DFT results

With r2SCAN ΔSCF on r2SCAN+rVV10 geometries, we obtain for a surface Ga atom (bonded to 3 As, and to 2 O of the adsorbate; 2.1 Å below the adsorbate-free surface's top heavy atom) beside reacted O3 (split into O2 (on As and Ga) and O (on As and Ga)) on bare In0.5Ga0.5As (110) substrate (coverage 0.69 per nm²) (remark: its lab check passed, but had no case like this; the alloy is an ordered stand-in; other products may be lower) a XPS chemical shift of Ga 2p3/2 from the substrate component of 0.13 eV, a Ga 2p3/2 initial-state shift vs. the substrate line of -0.27 eV and a Ga 2p3/2 final-state shift vs. the substrate line of 0.40 eV.
With PBEsol ΔSCF on r2SCAN+rVV10 geometries, we obtain for a surface Ga atom (bonded to H and 3 O; 0.2 Å above the adsorbate-free surface's top heavy atom) beside reacted SiH3(NiPr2) (split into C6H16NSi (on Ga and O) and H (on Ga)) on pristine (010) facet of β-phase Ga2O3 (coverage 0.73 per nm²) (remark: its lab check passed, but had no case like this; the surface is metastable, as it has a lower form; other products may be lower) a XPS chemical shift of Ga 2p3/2 from the substrate component of -0.15 eV.